{"formula": "CoNiCu", "sg": "#156", "case": "(112̄0) surface, 3.7 Å film", "xc": "PBEsol", "surface energy [J/m²]": 2.50}
{"formula": "RbMoRuAs₂", "sg": "#119", "case": "(100) surface, 5.8 Å film", "xc": "PBE", "surface energy [J/m²]": 1.11}